Calculated properties

With r²SCAN, we obtain for the (01-12) facet of Cs4BaI6 (R-3c) a surface formation energy of 0.14 J m⁻².
With r²SCAN+rVV10, we obtain for the (001) facet of Co2MnO5(OH) (Pmn2_1) a surface formation energy of 1.56 J m⁻².
With r²SCAN, we obtain for the (110) facet of TaNb3Be4B4 (Pmm2) a surface formation energy of 3.65 J m⁻².
Calculations on the (01-12) surface of V3Mn2C4 (P-3m1) with r²SCAN yield a surface formation energy of 1.75 J m⁻².
Calculations on the (10-10) facet of rhombohedral AlF3 with r²SCAN yield a surface formation energy of 1.09 J m⁻².
With r²SCAN, we obtain for the (11-20) facet of GdCo (P6_3/mmc) a surface formation energy of 1.38 J m⁻².
With r²SCAN, we obtain for the (100) facet of HfZr2Ta2Al2Si (Cmcm) a surface formation energy of 2.37 J m⁻².
Calculations on the (120) surface of Nb15Al3Sn2 (P42/m) with r²SCAN yield a surface formation energy of 2.14 J m⁻².
With r²SCAN+rVV10, we obtain for the (210) surface of KVH3 (Pm-3m) a surface formation energy of 1.04 J m⁻².
With r²SCAN+U, we obtain for the (101) facet of LiCr2Re2F15 (C2/c) a surface formation energy of 0.55 J m⁻².
Calculations on the (001) surface of Ni3Pd2Cu (P4/mmm) with r²SCAN yield a surface formation energy of 1.77 J m⁻².
With r²SCAN, we obtain for the (0001) facet of W4Tc (R-3m) a surface formation energy of 3.45 J m⁻².
With r²SCAN, we obtain for the (010) facet of LiSi2N3 (Cc) a surface formation energy of 2.47 J m⁻².
In experiments on SiO2 (quartz, P3121), the surface energy is 0.76 J/m² (single crystal, (11-20) face, 298 K, double cantilever cleavage). With r²SCAN, we obtain for the (11-20) facet of beta-quartz SiO2 a surface formation energy of 0.97 J m⁻².
Calculations on the (001) surface of MnScTiS4 (Imma) with r²SCAN yield a surface formation energy of 0.65 J m⁻².
With r²SCAN, we obtain for the (110) facet of CsCl-type CsI a surface formation energy of 0.14 J m⁻².
Calculations on the (001) facet of Bi3Sb5Te3Se9 (P2_1/m) with r²SCAN+rVV10 yield a surface formation energy of 0.13 J m⁻².
With r²SCAN, we obtain for the (102) facet of LiTaNb2N4 (Pnn2) a surface formation energy of 2.52 J m⁻².
Calculations on the (601) facet of Zn2SnSb2 (C2/m) with r²SCAN+rVV10 yield a surface formation energy of 0.59 J m⁻².
With r²SCAN, we obtain for the (010) facet of BaSiN2 (Cmce) a surface formation energy of 0.52 J m⁻².
Calculations on the (210) facet of Si17As12 (F-43m) with r²SCAN yield a surface formation energy of 0.65 J m⁻².
Calculations on the (11-22) facet of AlB2-type MnB2 with r²SCAN yield a surface formation energy of 1.90 J m⁻².
Calculations on the (011) facet of Li5InO4 (Pmmn) with r²SCAN yield a surface formation energy of 0.65 J m⁻².
With r²SCAN+rVV10, we obtain for the (120) facet of NaBiTc2O6 (Pmn2_1) a surface formation energy of 1.50 J m⁻².